| crystal | system | functional | r_min(As–S), charge state q = +3 [Å] | As off-site displacement, q = +3 [Å] | r_min(As–S), charge state q = +2 [Å] | As off-site displacement, q = +2 [Å] | r_min(As–S), charge state q = +1 [Å] | As off-site displacement, q = +1 [Å] |
|---|---|---|---|---|---|---|---|---|
| zinc-blende ZnS | arsenic-on-zinc substitution | HSE | 2.21 | 0.00 | 2.32 | 0.04 | 2.37 | 0.15 |